Simulation summary

With PET-MAD-S 1.6 (machine-learned potential), we obtain for the (010) surface of SnSiGe2 [Pmc21] (21.3 Å film, hydrogen-capped) a surface energy relative to the bulk and H2 molecules of 0.473 J/m².

With HSE06, we obtain for an In substitutional on Ge (In_Ge) (site 5 of 8) in Sn3Ge8Si [Pmm2] (1 out of 16) a calculated gap between filled and empty levels of 0.000 eV.

With PBEsol, we obtain for a (100)-oriented surface of ordered Cs0.5Rb0.5BiS2 [C2] (19.6 Å thick film) an electron affinity of 3.0 eV.

Calculations on a neutral Ge vacancy (3-fold site) in Ge2SbSe3 [P-1] (36-atom cell) with LDA yield a density of states within about 0.4 eV of the Fermi level of 0.309 states/eV per atom.